Computed values

crystal; theory; result
carbon replacing silicon at site 6, surrounded by 6 Ti, 1 Ge and 1 Si, in an amorphous Ti₀.₃₃(Si,Ge)0.67 film contacting Si₀.₅Ge₀.₅ (sample 2); r²SCAN (VASP, relaxed); "energy change on segregation from the bulk -0.821 eV; ΔSBH for electrons -0.189 eV; dopant-induced volume change -9.47 Å3"
B substituting for Si in plane 4 (site 4, 4 Si neighbors) at the a-Ti₀.₅₀Si₀.₅₀/Si interface, sample 1; r²SCAN (our DFT code, unrelaxed); "energy change on segregation from the bulk -0.561 eV; ΔSBH for electrons 0.616 eV"
gallium replacing silicon at site 1 (surrounded by 2 Ge and 2 Si) in atomic layer 1 of sample 5 of an amorphous Ti₀.₅₀(Si,Ge)0.50 contact on Si₀.₅Ge₀.₅; PET-MAD (a learned potential, unrelaxed); energy change on segregation from the bulk -0.0467 eV
Se_Ge in the film at the a-Ti₀.₅₀Ge₀.₅₀/Ge interface (sample 2, site 7, neighbors: 4 Ti, 1 Ge); PET-MAD (a learned potential, unrelaxed); energy change on segregation from the bulk -2.76 eV
In substituting for Si in plane 2 (site 1, 4 Si neighbors) at the a-Ti₀.₃₃Si₀.₆₇/Si interface, sample 2; r²SCAN (VASP, relaxed); "energy change on segregation from the bulk -0.516 eV; ΔSBH for electrons 0.0894 eV; dopant-induced volume change 9.03 Å3"
S_Si in the film at the a-Ti₀.₅₀Si₀.₅₀/Si interface (sample 7, site 3, neighbors: 7 Ti, 1 Si); HSE06 + SOC; "energy change on segregation from the bulk -2.43 eV; ΔSBH for electrons -0.0257 eV"
gallium replacing silicon at site 2 (surrounded by 2 Ge and 2 Si) in atomic layer 2 of sample 1 of an amorphous Ni₀.₅₀(Si,Ge)0.50 contact on Si₀.₅Ge₀.₅; r²SCAN (VASP, relaxed); "energy change on segregation from the bulk -0.334 eV; ΔSBH for electrons 0.288 eV; dopant-induced volume change -0.704 Å3"
antimony impurity in a cavity of the amorphous Ti₀.₅₀Si₀.₅₀ overlayer at its contact with the silicon substrate (site 2, neighbouring 2 Ti and 7 Si, sample 10); r²SCAN (VASP, relaxed, spin orbit: False); "energy change on segregation from the bulk -0.289 eV; ΔSBH for electrons -0.0498 eV; dopant-induced volume change 17.7 Å3"
P for Si in plane 1 (site 5, with 1 Ti and 4 Si as neighbours) at a contact of amorphous Ti0.50Si0.50 on Si, wide sample 6; HSE06 + SOC; "energy change on segregation from the bulk -0.575 eV; ΔSBH for electrons -0.0637 eV"
Sb substituting for Si in plane 4 (site 1, 4 Si neighbors) at the a-Pt₀.₅₀Si₀.₅₀/Si interface, sample 1; PET-MAD (a learned potential, unrelaxed); energy change on segregation from the bulk -0.0234 eV
Se for Si in plane 4 (site 1, with 1 Ge and 3 Si as neighbours) at a contact of amorphous Ti0.50(Si,Ge)0.50 on Si0.5Ge0.5, sample 21; PET-MAD (a learned potential, unrelaxed); energy change on segregation from the bulk -0.135 eV
sulfur impurity occupying germanium site 4 in plane 4, surrounded by 3 Ge and 1 Si, at an amorphous Ti₀.₅₀(Si,Ge)0.50 contact on Si₀.₅Ge₀.₅ (sample 2); r²SCAN (VASP, relaxed); "energy change on segregation from the bulk -0.464 eV; ΔSBH for electrons -0.352 eV; dopant-induced volume change 3.17 Å3"
tin impurity in a cavity of the amorphous Ti₀.₅₀Si₀.₅₀ overlayer at its contact with the silicon substrate (site 2, neighbouring 2 Ti and 7 Si, sample 25); r²SCAN (VASP, relaxed, spin orbit: False); "energy change on segregation from the bulk 0.401 eV; ΔSBH for electrons 0.0835 eV; dopant-induced volume change 13.9 Å3"
In for Ge in plane 3 (site 4, with 3 Ge and 1 Si as neighbours) at a contact of amorphous Ti0.33(Si,Ge)0.67 on Si0.5Ge0.5, sample 3; r²SCAN (VASP, relaxed, spin orbit: False); "energy change on segregation from the bulk -0.48 eV; ΔSBH for electrons 0.727 eV; dopant-induced volume change 5.79 Å3"
Al in a void of the film (site 1, with 3 Ge as neighbours) at a contact of amorphous Ti0.50Ge0.50 on Ge, sample 4; PET-MAD (a learned potential, unrelaxed); energy change on segregation from the bulk 1.32 eV
phosphorus impurity in a cavity of the amorphous Zr₀.₅₀Si₀.₅₀ overlayer at its contact with the silicon substrate (site 2, neighbouring 3 Zr and 3 Si, sample 2); HSE06 + SOC; "energy change on segregation from the bulk -1.64 eV; ΔSBH for electrons 0.180 eV"
antimony impurity occupying germanium site 3 in plane 4, surrounded by 1 Ge and 3 Si, at an amorphous Ti₀.₅₀(Si,Ge)0.50 contact on Si₀.₅Ge₀.₅ (sample 2); r²SCAN (VASP, relaxed); "energy change on segregation from the bulk -0.309 eV; ΔSBH for electrons -0.484 eV; dopant-induced volume change 8.63 Å3"
P substituting for Si in plane 4 (site 1, 4 Si neighbors) at the a-Co₀.₅₀Si₀.₅₀/Si interface, sample 3; r²SCAN (VASP, relaxed); "energy change on segregation from the bulk -0.63 eV; ΔSBH for electrons -0.912 eV; dopant-induced volume change -1.71 Å3"
arsenic replacing silicon at site 1 (surrounded by 2 Ge and 2 Si) in atomic layer 3 of sample 9 of an amorphous Ti₀.₅₀(Si,Ge)0.50 contact on Si₀.₅Ge₀.₅; r²SCAN (VASP, relaxed); "energy change on segregation from the bulk -0.323 eV; ΔSBH for electrons -0.363 eV; dopant-induced volume change 9.69 Å3"
antimony replacing silicon at site 2 (surrounded by 2 Ge and 2 Si) in atomic layer 2 of sample 1 of an amorphous Ni₀.₅₀(Si,Ge)0.50 contact on Si₀.₅Ge₀.₅; r²SCAN (VASP, relaxed); "energy change on segregation from the bulk -0.859 eV; ΔSBH for electrons -0.289 eV; dopant-induced volume change 9.75 Å3"
Sn substituting for Si in plane 4 (site 3, 4 Si neighbors) at the a-Ni₀.₅₀Si₀.₅₀/Si interface, sample 4; HSE06 (VASP, unrelaxed); "energy change on segregation from the bulk -0.0851 eV; ΔSBH for electrons -0.0184 eV"
B substituting for Si in plane 4 (site 1, 4 Si neighbors) at the a-Zr₀.₅₀Si₀.₅₀/Si interface, sample 3; r²SCAN (VASP, relaxed); "energy change on segregation from the bulk -0.543 eV; ΔSBH for electrons 0.830 eV; dopant-induced volume change -12.0 Å3"
Ga substituting for Si in atomic layer 1 of the interface between amorphous Ti₀.₅₀Si₀.₅₀ and Si (site 2, coordinated by 2 Ti and 2 Si, sample 10); r²SCAN (VASP, relaxed); "energy change on segregation from the bulk -1.06 eV; ΔSBH for electrons 0.158 eV; dopant-induced volume change 1.46 Å3"
As_Si in the film at the a-Ti₀.₅₀Si₀.₅₀/Si interface (sample 1, site 7, neighbors: 6 Ti, 2 Si); PET-MAD (a learned potential, unrelaxed); energy change on segregation from the bulk 0.176 eV